First-principles data

When the Si(Zr)–Y(Zr) center in monoclinic O2Zr (No. 14) (charge 0, spin 1/2, about C1 symmetry, nucleus: Si with 4 O at 1.63 to 1.69 Å, part of the defect, 3.23 Å from the atom with the most spin) is calculated with HSE06 (remark: a lower, rearranged state exists; the isotropic part lacks core polarization), the principal ²⁹Si hyperfine value (smallest in size) is 0.21 MHz, the principal ²⁹Si hyperfine value (middle in size) is 1.03 MHz and the principal ²⁹Si hyperfine value (largest in size) is 1.09 MHz.

We ran HSE06 on a Mo(i) center in 4H-CSi (4H polytype, charge +2, spin 1, about Cs symmetry, nucleus: Si with 4 C at 1.88 to 1.89 Å, 3.66 Å from the atom with the most spin, mean of 2 alike) (remark: the ground state is unsure; the isotropic part lacks core polarization) and found that its principal ²⁹Si hyperfine value (smallest in size) is -3.95 MHz, its principal ²⁹Si hyperfine value (middle in size) is -4.14 MHz and its principal ²⁹Si hyperfine value (largest in size) is -6.31 MHz.

We ran HSE06 on Ni on Si's site in Si2N2O (Cmc21) (charge -2, spin 1, about C1 symmetry, nucleus: Si with 1 O at 1.65 Å and 3 N at 1.65 to 1.76 Å, 2.99 Å from the atom with the most spin) (remark: the isotropic part lacks core polarization) and found that its principal ²⁹Si hyperfine value (smallest in size) is 1.84 MHz, its principal ²⁹Si hyperfine value (middle in size) is 2.81 MHz and its principal ²⁹Si hyperfine value (largest in size) is 3.44 MHz.

When a Be(i) center in c-Si (charge +1, spin 1/2, about D3d symmetry, nucleus: Si with 4 Si at 2.35 to 2.36 Å, 5.24 Å from the atom with the most spin, mean of 12 alike) is calculated with HSE06 (remark: the isotropic part lacks core polarization), the principal ²⁹Si hyperfine value (smallest in size) is -3.76 MHz, the principal ²⁹Si hyperfine value (middle in size) is -4.02 MHz and the principal ²⁹Si hyperfine value (largest in size) is -5.81 MHz.

We ran HSE06 on the Y(Zr)–H(i) center in O4SiZr (No. 141) (charge -1, spin 1/2, about C1 symmetry, nucleus: Si with 4 O at 1.59 to 1.68 Å, 3.9 Å from the atom with the most spin) (remark: this charge is never the stable one; the isotropic part lacks core polarization) and found that its principal ²⁹Si hyperfine value (smallest in size) is -6.12 MHz, its principal ²⁹Si hyperfine value (middle in size) is -6.20 MHz and its principal ²⁹Si hyperfine value (largest in size) is -7.76 MHz.

We ran HSE06 on the Ge(Al)–Si(Al) center in wurtzite AlN (charge +1, spin 1/2, about Cs symmetry, nucleus: Si with 4 N at 1.72 to 1.80 Å, part of the defect, 3.22 Å from the atom with the most spin) (remark: this charge is never the stable one; the isotropic part lacks core polarization) and found that its principal ²⁹Si hyperfine value (smallest in size) is 2.27 MHz, its principal ²⁹Si hyperfine value (middle in size) is 2.50 MHz and its principal ²⁹Si hyperfine value (largest in size) is -7.29 MHz.

When a Bi(Si) center in β-N4Si3 (charge -2, spin 1/2, about Cs symmetry, nucleus: Si with 4 N at 1.67 to 1.78 Å, 3.46 Å from the atom with the most spin, mean of 2 alike) is calculated with HSE06 (remark: the isotropic part lacks core polarization), the principal ²⁹Si hyperfine value (smallest in size) is -0.67 MHz, the principal ²⁹Si hyperfine value (middle in size) is 2.55 MHz and the principal ²⁹Si hyperfine value (largest in size) is 3.24 MHz.

When Ge on Si's site next to interstitial K in alpha-quartz SiO2 (P3221) (charge 0, spin 1/2, about C1 symmetry, nucleus: Si with 4 O at 1.60 to 1.65 Å, 3.3 Å from the atom with the most spin) is calculated with HSE06 (remark: this charge is never the stable one; the isotropic part lacks core polarization), the principal ²⁹Si hyperfine value (smallest in size) is -4.12 MHz, the principal ²⁹Si hyperfine value (middle in size) is -4.76 MHz and the principal ²⁹Si hyperfine value (largest in size) is -6.47 MHz.

We ran HSE06 on Si on Ga's site next to Ti on Ga's site in beta-Ga2O3 (C2/m) (charge +1, spin 1/2, on the Ga site with 4 O at a mean 1.84 Å and the Ga site with 6 O at a mean 2.00 Å, about Cs symmetry, nucleus: Si with 4 O at 1.64 to 1.65 Å, part of the defect, 3.31 Å from the atom with the most spin) (remark: the isotropic part lacks core polarization) and found that its principal ²⁹Si hyperfine value (smallest in size) is -0.02 MHz, its principal ²⁹Si hyperfine value (middle in size) is 0.07 MHz and its principal ²⁹Si hyperfine value (largest in size) is -1.19 MHz.